At the transition-state theory on PBEsol with r2SCAN+rVV10's prefactor level, an isolated Au adatom at the A-type step (square microfacet) of Zn(0001) (remark: the same calculation in r2SCAN+rVV10 missed its lab check on barriers; only a scale, as the barrier is under 3 kT) shows an interlayer mass-transport rate per path, hopping mechanism, downward, at 25 °C of 1.5e+11 s⁻¹, an interlayer mass-transport rate per path, hopping mechanism, downward, at 100 °C of 2.3e+11 s⁻¹, an interlayer mass-transport rate per path, hopping mechanism, downward, at 250 °C of 3.6e+11 s⁻¹ and an interlayer mass-transport rate per path, hopping mechanism, downward, at 400 °C of 4.7e+11 s⁻¹.

At the HSE06 hybrid DFT level, the Fe–Si complex (Fe_Ga–Si_Ga) in gallium mononitride (charge +1, spin 5/2, about C1 symmetry, nucleus: Si with 4 N at 1.77 to 1.79 Å, part of the defect, 3.18 Å from the atom with the most spin) (remark: the isotropic part lacks core polarization) shows an isotropic part of the ²⁹Si hyperfine tensor of -1.97 MHz and a ²⁹Si dipolar hyperfine coupling T (A∥ = a_iso + 2T) of -0.47 MHz.

At the r2SCAN+rVV10 level, the reaction Si-C + H2S → Si-SH + H-C of one molecule with one Si-C bond in non-crystalline SiOCN with 11 atom % H (represented by Si₄₀O₄₀N₁₈C₁₀H₁₄) (at one 1.86 Å bond picked as typical, with the attacked Si bonded to 2 O, 1 N and 1 C, and the leaving C to 2 H and 2 Si at angles of 109°, 110° and 112° to the bond) (remark: the glass is a bond-switching model) shows a zero-point contribution to the precursor-state energy (referenced to the gas-phase molecule and pristine glass) of 0.05 eV, a ΔZPE‡ relative to the separated gas molecule and glass host of 0.05 eV and a zero-point energy correction to the reaction energy (relative to the free gas and the empty glass) of 0.19 eV.

At the r2SCAN with half a core hole level, a hydroxyl's O at interstitial H (charge +1) in melt-quenched amorphous InGaZnO₄ (quench rate 3 K/ps) (remark: such values missed their lab check; a learned potential made the glass; some sites include a lasting rearrangement of the glass) shows a normalized first moment of the O K-edge XAS over 528–548 eV (1 eV broadening, energy axis aligned to the experimental ZnO peak, highest of 33 sites) of 540.78 eV, an O K-edge centroid scatter (1σ, 33 sites) of 0.29 eV, a mean O K-edge centroid energy for O bonded to 2 In (3 sites, 528–548 eV window, 1 eV broadening, calibrated against the experimental ZnO peak) of 539.93 eV, a center of gravity of the O K-edge absorption between 528 and 548 eV, averaged over the 5 sites with 2 In and 1 Zn nearest neighbors (1 eV broadening, calibrated against the experimental ZnO peak) of 539.82 eV, a center of gravity of the O K-edge absorption between 528 and 548 eV, averaged over the 4 sites with 1 In and 1 Ga nearest neighbors (1 eV broadening, calibrated against the experimental ZnO peak) of 540.34 eV and a mean O K-edge centroid energy for O bonded to 1 In, 1 Ga and 1 Zn (3 sites, 528–548 eV window, 1 eV broadening, calibrated against the experimental ZnO peak) of 540.01 eV.

At the CCSD(T)//ωB97X-D3(BJ) level, the gas-phase ion-pair formation e⁻ + triaz → (CH3)2CHNNN⁻ + iPr⁺ + e⁻ (parent molecule: the neutral radical of the 1,3-diisopropyltriazenido ligand) (remark: not checked against measurements) shows a thermodynamic energy threshold E_thr at 0 K of 8.01 eV.

At the r2SCAN on HSE06 geometries level, Ir incorporated on the Si sublattice (Ir_Si) in 4H-carborundum (4H polytype, charge -2, spin 3/2, on the hexagonal site of Si, about C3v symmetry, nucleus: C with 3 Si at 1.82 to 1.83 Å and 1 Ir at 2.08 Å, 2.08 Å from the atom with the most spin) shows a Voronoi spin population of the atom of 0.156 electrons.

According to RPBE, a periodically ordered alloy containing 1 Ir_Mo per 16 Mo lattice sites in molybdenum in Im-3m (neutral Mo15Ir cell of symmetry Pm-3m, in tension along [100], other stresses relaxed) has a true tensile stress σ at ε = 12.5% of 21.2 GPa and a true tensile stress σ at ε = 15% of 18.8 GPa.

At the r2SCAN meta-GGA level, the S–H complex (S_P–Hᵢ) in indium monophosphide (charge 0, C3v symmetry, further mode above the host's phonon bands: the 2nd highest of 3, largest on a P with 4 In and 1 H as neighbours) (remark: the structure may be metastable in r2SCAN) shows a harmonic frequency of 354 1/cm.